Calculated properties

Q: What does r2SCAN give for TiSnO4 in P2/c?
A: The optical dielectric constant is 5.28, the frequency of the softest optical mode at the Brillouin-zone center is 143 cm-1 and the highest Γ-point phonon frequency including LO–TO splitting is 791 cm-1.

Task: estimate the r2SCAN result for BaGeSe3 in Cmc2_1.
Answer: optical dielectric constant 6.65